Simulation summary

- silicon disulfide [P6_3mc, No. 186]: r2SCAN meta-GGA electron-phonon coupling λ with 0.1 electrons per atom in r2SCAN 0.36, logarithmic mean energy of the phonons that couple with 0.1 electrons per atom in r2SCAN 28.7 meV, superconducting temperature by anisotropic theory with 0.1 electrons per atom in r2SCAN 0.6 K, superconducting temperature with 0.1 electrons per atom in r2SCAN 0.6 K
- bismuth oxysulfide [I4/mmm, No. 139]: r2SCAN meta-GGA electron-phonon coupling λ with 0.1 electrons per atom in r2SCAN 0.66, logarithmic mean energy of the phonons that couple with 0.1 electrons per atom in r2SCAN 16.1 meV, superconducting temperature by anisotropic theory with 0.1 electrons per atom in r2SCAN 5.2 K, superconducting temperature with 0.1 electrons per atom in r2SCAN 5.0 K